Simulation summary

| compound | symmetry | system | method | remark | quadrupole coupling eQVzz/h of ⁷⁵As [MHz] | field-gradient asymmetry η |
|---|---|---|---|---|---|---|
| zinc-blende gallium(III) arsenide | No. 216 | antisite Ga on the As sublattice (GaAs), charge -1, spin 1/2, about C3v symmetry, nucleus: As with 4 Ga at 2.45 Å, 7.96 Å from the atom with the most spin, mean of 3 alike | HSE | rough, as it's sensitive to the k-mesh | -6.18 | 0.46 |